DFT results

Calculations on mobile electrons in Sn2(PO4)Cl (stannous chlorophosphate) (space group Ama2, #40) with HSE06+SOC yield a Seebeck coefficient at 300 K (doping 1e+18 per cm³) of -509 μV/K, a Seebeck coefficient at 300 K (doping 1e+19 per cm³) of -314 μV/K, a Seebeck coefficient at 300 K (doping 1e+20 per cm³) of -140 μV/K and a Seebeck coefficient at 300 K (doping 1e+21 per cm³) of -45 μV/K.